First-principles data

La$_{4}$Ra$_{3}$O$_{9}$ in Cc / HSE06 / HSE06 bulk modulus: 57 GPa / shear modulus (HSE06): 31 GPa / HSE06 Young's modulus: 79 GPa